First-principles data

[r²SCAN+rVV10] rhombohedral NaLaCd2Te2S2(0001) surface in R-3m (remark: may be polar): surface energy = 0.9 J/m²